Tl₃OI in P6₃/mmc, no. 194; PBEsol's bands and phonons, by Fröhlich's formula; dimensionless Fröhlich electron–phonon coupling for the carrier type with the stronger coupling: 1.3
vacancy-ordered double perovskite Cs2TeCl6 in Fm-3m; PBEsol's bands and phonons, by Fröhlich's formula; dimensionless Fröhlich electron–phonon coupling for the carrier type with the stronger coupling: 7.6